Within LDA, a 2D form of PdSnSe4 (C2/m) (1 monolayer) is found to have an ionization potential of 5.78 eV.
Within HSE06, Pt8Bi (C2/m) is found to have a calculated band gap of 0.00 eV.
Ag substituting for Pt in NbPtSi (Pnma) (1 in 8) was studied in PBEsol, where its substitution energy equals 2.05 eV.
A Mn dopant on a Sc site (MnSc) in ScHfPd6 (P6_3/mmc) (substituted fraction x = 1/4) was studied in r2SCAN, where its density of states within about 0.4 eV of the Fermi level equals 0.471 states/eV per atom, its spin polarisation near the Fermi level equals 2.00 %, its net spin moment of the cell equals 4.151 μB and its largest spin moment on one atom equals 4.300 μB.
Within HISS, a Fe dopant on a Co site (FeCo) in TaNbRu5Co (P4/mmm) (substituted fraction x = 1/4) (remark: doubtful: the cell isn't fully relaxed) is found to have a density of states within about 0.4 eV of the Fermi level of 0.486 states/eV per atom, a spin polarisation near the Fermi level of 12.07 %, a net spin moment of the cell of 5.706 μB and a largest spin moment on one atom of 3.439 μB.
a Co2Si(110) slab (Pnma) (thickness t = 5.8 Å) was studied in HSE06, where its density of states within about 0.2 eV of the Fermi level equals 0.106 states/eV per atom, its spin polarisation near the Fermi level equals 86.24 % and its largest spin moment on one atom equals 1.972 μB.
Within r2SCAN+SOC, La2Os4Ga3CuC2 (I4mm) is found to have a density of states within about 0.4 eV of the Fermi level of 0.320 states/eV per atom.
Within r2SCAN, a neutral Sb-on-Ni antisite (SbNi) (site 2 of 3) in Ca2Ni4InSb3 (P-4m2) (30-atom simulation cell) is found to have a density of states within about 0.4 eV of the Fermi level of 0.450 states/eV per atom.
Within HISS, the (010) surface of YHOSe (P21/m) (9.9 Å film) is found to have a calculated smallest direct gap of 3.978 eV.
Within HSE12, Fe2Pd8Ag (C2/m) is found to have a net magnetic moment of 0.85 μB per atom.
Within rVV10, a 2D form of YFBr2 (Immm) (3 layers thick) is found to have an ionization potential of 7.44 eV.
A Zn dopant on a Pd site (ZnPd) in PdCu2Sn2 (P-6m2) (substituted fraction x = 1/6) was studied in HSE06 (remark: doubtful: it includes the strain energy of another functional's geometry), where its substitution energy equals 2.18 eV.
KRb5Au2Br4 (C2/m) was studied in HSE06, where its elastic Debye temperature equals 119.8 K.
In8P5As3 (Cm) was studied in r2SCAN, where its formation energy equals -0.38 eV per atom.
a MgCd2O3(100) slab (Cmc2_1) (thickness t = 15.8 Å) was studied in r2SCAN+D3(BJ), where its surface energy equals 1.20 J/m².
A neutral Te-on-Hg antisite (TeHg) (site 3 of 3) in MgCd3Hg3Te7 (Cm) (42-atom simulation cell) was studied in HSE06, where its calculated widest gap near the Fermi level equals 1.043 eV and its calculated gap between filled and empty levels equals 1.043 eV.
Within PBEsol, a TiRuRhAl(110) slab (F-43m) (thickness t = 10.6 Å) is found to have a work function of 4.55 eV.
HfTiGe (P4/nmm) was studied in r2SCAN, where its lattice constant a equals 3.797 Å and its lattice constant c equals 7.346 Å.
WRh3 (Pm-3m) was studied in vdW-DF3-opt2, where its density of states within about 0.2 eV of the Fermi level equals 0.764 states/eV per atom and its mean Fermi velocity equals 3.796 10⁵ m/s.
A neutral Ti-on-Mo antisite (TiMo) (8-fold site) in TiTaMo2 (P4mm) (32-atom simulation cell) was studied in HISS, where its density of states within about 0.4 eV of the Fermi level equals 0.837 states/eV per atom.
Within LDA, a MoCr8(101) slab (I4/mmm) (thickness t = 5.4 Å) is found to have a density of states within about 0.2 eV of the Fermi level of 1.417 states/eV per atom.
a HfZr2N(100) slab (Cmc2_1) (thickness t = 4.8 Å) was studied in r2SCAN+SOC, where its density of states within about 0.2 eV of the Fermi level equals 0.912 states/eV per atom.
Within r2SCAN, a neutral B monovacancy (VB) (6-fold site) in Ir2B3 (P6_3/mmc) (70-atom simulation cell) is found to have a mean outward shift of the defect site's first shell of neighbours of 0.000 Å and a largest shift of a host atom of 0.037 Å.
Within PBEsol, a Na dopant on a K site (NaK) in a sheet of KOsOBr4 (substituted fraction x = 1/4) (remark: doubtful) is found to have a density of states within about 0.4 eV of the Fermi level of 0.698 states/eV per atom.
TaSe2H (R3m) was studied in LDA, where its mean electron effective mass equals 0.50 electron masses.
Within PET-OMat-S (machine-learned potential), a ScAgZn2(110) slab (F-43m) (thickness t = 11.3 Å) is found to have a surface energy of 1.06 J/m².
Within r2SCAN, Ba2MgS2I2 (I4/mmm) is found to have a lattice constant a of 5.012 Å and a lattice constant c of 17.93 Å.
Within PBEsol, the (100) surface of Pt4NiGa (Cmmm) (7.8 Å film) is found to have a net magnetic moment of 0.11 μB per atom.
A neutral Si-on-Ge antisite (SiGe) in Ni5GeSi (P4/mmm) (vs. pure elements, 28 atoms/cell) was studied in mBEEF (remark: doubtful: it includes the strain energy of another functional's geometry), where its formation energy equals -0.38 eV.
Within HSE06, a Hf3ZrC2N2(11-20) slab (R3m) (thickness t = 8.1 Å) is found to have a work function of 2.97 eV.
Within r2SCAN, an Ag2SO3(001) slab (P2_1/c) (thickness t = 4.7 Å) is found to have an ionization potential of 6.09 eV.
Within r2SCAN, a neutral Al-on-Co antisite (AlCo) (site 1 of 2) in Ru2Co3NiAl6 (Pmmm) (24-atom simulation cell) is found to have a mean outward shift of the defect site's first shell of neighbours of 0.127 Å and a largest shift of a host atom of 0.138 Å.